Calculated properties

According to DFT (PBEsol), V<sub>4</sub>Hf<sub>2</sub>C<sub>5</sub> (R-3m) has a formation energy from the elements of -0.59 eV per atom. At the MACE-MPA-0 (machine-learned potential) level, HfZrS<sub>4</sub> (P-4m2) shows a frequency of the lowest Γ-point optical mode (negative values denote imaginary frequencies) of 40.28 cm^-1. According to DFT (PBEsol), Ta3NbN4 (C2/m) has a formation energy from the elements of -1.30 eV per atom. At the GFN1-xTB (tight binding) level, GeSi<sub>9</sub> (I-4) (remark: without LO-TO splitting) shows an ω<sub>max</sub>(Γ) of 441 cm^-1. According to PET-MAD-S 1.6 (machine-learned potential), Y4As2Te3 (P-43m) has an elastic constant C<sub>11</sub> of 39.88 GPa, an elastic constant C<sub>12</sub> of 31.83 GPa and an elastic constant C<sub>44</sub> of -2.78 GPa. At the TPSS level, vanadium diselenide (P-3m1) (remark: doubtful: it includes the strain energy of another functional's geometry) shows a formation energy from the elements of -0.70 eV per atom. At the DFT (PBEsol) level, PrBi2O4I (P4/mmm) (-0.5% uniaxial strain along [100]) shows a magnetization M of 0.23 μ_B/atom. In the lab, Pd (Fm-3m) at ambient pressure shows a band gap of 0 eV (a metal, no gap). According to DFT (PBE), palladium (at a pressure of 4.5 GPa) has a calculated bandgap energy of 0.00 eV. At the DFT (PBEsol) level, MgIr<sub>2</sub>O<sub>4</sub> (Fd-3m) (+1% isotropic strain within the (001) plane) (remark: doubtful) shows a directional harmonic mean hole mass ⟨1/m<sub>h</sub>*⟩⁻¹ of 4.870 m_e. At the AM05 level, InGaSTe (Pm) (+0.8% isotropic strain within the (001) plane) (remark: doubtful: the k-points may have missed a band edge, or a crossing of bands) shows an effective mass of electrons of 0.37 m_e. According to DFT-LDA, theta-Ni2Si (P63/mmc) (remark: doubtful: the average over energy may be far from the value at the Fermi level itself, and can even change the other way) has a DOS near E<sub>F</sub> (about ±0.2 eV) of 0.538 states/eV per atom. At the DFT (PBEsol) level, Fe<sub>3</sub>IrPt<sub>3</sub>Ni (P2/m) shows a volume per atom of 13.2 Å3/atom.